Simulation summary

Mg2MnO4 (Cmmm, no. 65) was studied in r²SCAN+U, where its electrons per atom (filled shells, Mn 3d) equals 4.8, its band centre from the valence band top (filled shells, Mn 3d) equals -3.26 eV, its electrons per atom (filled shells, O 2p) equals 5.2 and its band centre from the valence band top (filled shells, O 2p) equals -2.08 eV.
Within r²SCAN+rVV10, PtNb8Se20 (C2/m) is found to have an electrons per atom (filled shells, Pt 5d) of 8.7, a band centre from the Fermi level (filled shells, Pt 5d) of -3.29 eV, an electrons per atom (filled shells, Nb 4d) of 4.1, an electrons per atom (filled shells, Se 4p) of 4.3 and a band centre from the Fermi level (filled shells, Se 4p) of -3.35 eV.
BaMgBi2 (I4/mmm, no. 139) was studied in r²SCAN+rVV10, where its volume equals 34 Å³/atom.
Within DFT (r2SCAN), Y2FeRhAl4 (Amm2, no. 38) is found to have a mean Bader charge (Y) of 1.61 e, a mean Bader charge (Fe) of -2.49 e, a mean Bader charge (Rh) of -3.58 e and a mean Bader charge (Al) of 0.71 e.
Within r²SCAN shifted to the HSE06 gap, Ca2LaSbO6 (R-3, no. 148) is found to have an onset of direct absorption at 1 per μm of 6.05 eV, a theoretical onset above band gap of 0.41 eV, an onset of direct absorption at 10 per μm of 6.22 eV, a direct absorption at 589 nm of 0.00 per μm and an efficiency of an ideal solar cell 0.5 μm thick by direct absorption of 0.0 %.
TlCoSbF6 (P3) was studied in r²SCAN+U, where its site moments (Co) equals 2.61 μB.
Within DFT (r2SCAN), Rb3CuF7 (P4/mbm, no. 127) is found to have a plasma frequency of 0.44 eV, a rms Fermi velocity of 0.44 ×10⁵ m/s, a resistivity times mean free path of 152 ×10⁻¹⁶ Ω m², a lowest plasma frequency of 0.13 eV, a highest plasma frequency of 0.53 eV and a resistivity times mean free path along best axis of 112 ×10⁻¹⁶ Ω m².
MgCdS2 (P3m1, no. 156) was studied in r²SCAN shifted to the HSE06 gap, where its onset of direct absorption at 1 per μm equals 3.05 eV, its theoretical onset above band gap equals 0.03 eV, its onset of direct absorption at 10 per μm equals 4.14 eV, its direct absorption at 589 nm equals 0.00 per μm and its efficiency of an ideal solar cell 0.5 μm thick by direct absorption equals 3.9 %.